1. Pt2Te3 (space group R-3m): r2SCAN+rVV10 orientation-averaged linear CTE (100 K) 8.5 ×10⁻⁶ K⁻¹, orientation-averaged linear CTE (200 K) 9.9 ×10⁻⁶ K⁻¹, orientation-averaged linear CTE (300 K) 10.3 ×10⁻⁶ K⁻¹, orientation-averaged linear CTE (400 K) 10.4 ×10⁻⁶ K⁻¹, orientation-averaged linear CTE (500 K) 10.6 ×10⁻⁶ K⁻¹, orientation-averaged linear CTE (700 K) 10.7 ×10⁻⁶ K⁻¹
2. RuSi4P4 (space group P1): r2SCAN orientation-averaged linear CTE (100 K) 1.2 ×10⁻⁶ K⁻¹, orientation-averaged linear CTE (200 K) 3.5 ×10⁻⁶ K⁻¹, orientation-averaged linear CTE (300 K) 4.8 ×10⁻⁶ K⁻¹, orientation-averaged linear CTE (400 K) 5.4 ×10⁻⁶ K⁻¹, orientation-averaged linear CTE (500 K) 5.7 ×10⁻⁶ K⁻¹, orientation-averaged linear CTE (700 K) 5.9 ×10⁻⁶ K⁻¹
3. Sc3GaO6 (space group R-3): r2SCAN orientation-averaged linear CTE (100 K) 1.7 ×10⁻⁶ K⁻¹, orientation-averaged linear CTE (200 K) 5.0 ×10⁻⁶ K⁻¹, orientation-averaged linear CTE (300 K) 6.8 ×10⁻⁶ K⁻¹, orientation-averaged linear CTE (400 K) 7.7 ×10⁻⁶ K⁻¹, orientation-averaged linear CTE (500 K) 8.1 ×10⁻⁶ K⁻¹, orientation-averaged linear CTE (700 K) 8.6 ×10⁻⁶ K⁻¹
4. antiperovskite CInTi3 (space group Pm-3m): r2SCAN orientation-averaged linear CTE (1000 K) 8.7 ×10⁻⁶ K⁻¹, orientation-averaged linear CTE (1300 K) 8.9 ×10⁻⁶ K⁻¹
5. CaC2-type C2Y: r2SCAN orientation-averaged linear CTE (100 K) 4.9 ×10⁻⁶ K⁻¹, orientation-averaged linear CTE (200 K) 8.6 ×10⁻⁶ K⁻¹, orientation-averaged linear CTE (300 K) 10.1 ×10⁻⁶ K⁻¹, orientation-averaged linear CTE (400 K) 10.8 ×10⁻⁶ K⁻¹, orientation-averaged linear CTE (500 K) 11.2 ×10⁻⁶ K⁻¹, orientation-averaged linear CTE (700 K) 11.6 ×10⁻⁶ K⁻¹ [measured: linear thermal expansion coefficient = 11.1 10⁻⁶/K (298 K)]
6. O5SiSr3 (space group P4/ncc): r2SCAN orientation-averaged linear CTE (1000 K) 11.3 ×10⁻⁶ K⁻¹
7. P3Sn4 (space group R-3m): r2SCAN orientation-averaged linear CTE (100 K) 14.4 ×10⁻⁶ K⁻¹, orientation-averaged linear CTE (200 K) 17.3 ×10⁻⁶ K⁻¹, orientation-averaged linear CTE (300 K) 18.0 ×10⁻⁶ K⁻¹, orientation-averaged linear CTE (400 K) 18.3 ×10⁻⁶ K⁻¹, orientation-averaged linear CTE (500 K) 18.4 ×10⁻⁶ K⁻¹, orientation-averaged linear CTE (700 K) 18.6 ×10⁻⁶ K⁻¹
8. BeP2 (space group C2/c): r2SCAN orientation-averaged linear CTE (1000 K) 7.7 ×10⁻⁶ K⁻¹, orientation-averaged linear CTE (1300 K) 7.9 ×10⁻⁶ K⁻¹
9. Bi2O10Se3 (space group C2/c): r2SCAN orientation-averaged linear CTE (1000 K) 13.8 ×10⁻⁶ K⁻¹
10. CaGeMn (space group P4/nmm): r2SCAN orientation-averaged linear CTE (1000 K) 14.7 ×10⁻⁶ K⁻¹
11. BaO3Si (space group P2_12_12_1): r2SCAN orientation-averaged linear CTE (100 K) 8.0 ×10⁻⁶ K⁻¹, orientation-averaged linear CTE (200 K) 10.7 ×10⁻⁶ K⁻¹, orientation-averaged linear CTE (300 K) 11.7 ×10⁻⁶ K⁻¹, orientation-averaged linear CTE (400 K) 12.3 ×10⁻⁶ K⁻¹, orientation-averaged linear CTE (500 K) 12.6 ×10⁻⁶ K⁻¹, orientation-averaged linear CTE (700 K) 13.0 ×10⁻⁶ K⁻¹
12. Ge2Mo (space group Pnma): r2SCAN orientation-averaged linear CTE (1000 K) 8.5 ×10⁻⁶ K⁻¹, orientation-averaged linear CTE (1300 K) 8.5 ×10⁻⁶ K⁻¹
13. Heusler Ag2InNd: r2SCAN orientation-averaged linear CTE (100 K) 15.9 ×10⁻⁶ K⁻¹, orientation-averaged linear CTE (200 K) 17.7 ×10⁻⁶ K⁻¹, orientation-averaged linear CTE (300 K) 18.1 ×10⁻⁶ K⁻¹, orientation-averaged linear CTE (400 K) 18.2 ×10⁻⁶ K⁻¹, orientation-averaged linear CTE (500 K) 18.3 ×10⁻⁶ K⁻¹, orientation-averaged linear CTE (700 K) 18.4 ×10⁻⁶ K⁻¹
14. γ-O7Si2Y2: r2SCAN orientation-averaged linear CTE (100 K) -0.6 ×10⁻⁶ K⁻¹, orientation-averaged linear CTE (200 K) 0.7 ×10⁻⁶ K⁻¹, orientation-averaged linear CTE (300 K) 1.6 ×10⁻⁶ K⁻¹, orientation-averaged linear CTE (400 K) 2.2 ×10⁻⁶ K⁻¹, orientation-averaged linear CTE (500 K) 2.6 ×10⁻⁶ K⁻¹, orientation-averaged linear CTE (700 K) 3.0 ×10⁻⁶ K⁻¹ [measured: linear thermal expansion coefficient = 4 10⁻⁶/K (γ, approximate)]
15. L12 FePt3 (space group Pm-3m): r2SCAN orientation-averaged linear CTE (1000 K) 10.4 ×10⁻⁶ K⁻¹, orientation-averaged linear CTE (1300 K) 10.5 ×10⁻⁶ K⁻¹
16. HfO4Zr (space group P2_1): r2SCAN orientation-averaged linear CTE (1300 K) 8.6 ×10⁻⁶ K⁻¹
17. CuAu-type CuInS2: r2SCAN orientation-averaged linear CTE (1000 K) 10.1 ×10⁻⁶ K⁻¹, orientation-averaged linear CTE (1300 K) 10.1 ×10⁻⁶ K⁻¹
18. As7In8Sb (space group F-43m): r2SCAN+rVV10 orientation-averaged linear CTE (1000 K) 5.6 ×10⁻⁶ K⁻¹, orientation-averaged linear CTE (1300 K) 5.6 ×10⁻⁶ K⁻¹
19. Cu3O8V2 (space group P2_1/c): r2SCAN orientation-averaged linear CTE (100 K) 6.4 ×10⁻⁶ K⁻¹, orientation-averaged linear CTE (200 K) 9.1 ×10⁻⁶ K⁻¹, orientation-averaged linear CTE (300 K) 10.1 ×10⁻⁶ K⁻¹, orientation-averaged linear CTE (400 K) 10.6 ×10⁻⁶ K⁻¹, orientation-averaged linear CTE (500 K) 10.8 ×10⁻⁶ K⁻¹, orientation-averaged linear CTE (700 K) 11.0 ×10⁻⁶ K⁻¹
20. MgPd5P (space group P4/mmm): r2SCAN orientation-averaged linear CTE (1000 K) 12.3 ×10⁻⁶ K⁻¹, orientation-averaged linear CTE (1300 K) 12.4 ×10⁻⁶ K⁻¹
21. half-Heusler NiSbY: r2SCAN orientation-averaged linear CTE (1000 K) 11.6 ×10⁻⁶ K⁻¹, orientation-averaged linear CTE (1300 K) 11.6 ×10⁻⁶ K⁻¹
22. IrO6Sr4 (space group R-3c): r2SCAN orientation-averaged linear CTE (1000 K) 13.8 ×10⁻⁶ K⁻¹
23. full-Heusler Ru2SiTi: r2SCAN orientation-averaged linear CTE (100 K) 2.9 ×10⁻⁶ K⁻¹, orientation-averaged linear CTE (200 K) 5.6 ×10⁻⁶ K⁻¹, orientation-averaged linear CTE (300 K) 6.5 ×10⁻⁶ K⁻¹, orientation-averaged linear CTE (400 K) 6.9 ×10⁻⁶ K⁻¹, orientation-averaged linear CTE (500 K) 7.0 ×10⁻⁶ K⁻¹, orientation-averaged linear CTE (700 K) 7.2 ×10⁻⁶ K⁻¹
24. Al3Ir (space group P6_3/mmc): r2SCAN orientation-averaged linear CTE (1000 K) 9.6 ×10⁻⁶ K⁻¹, orientation-averaged linear CTE (1300 K) 9.6 ×10⁻⁶ K⁻¹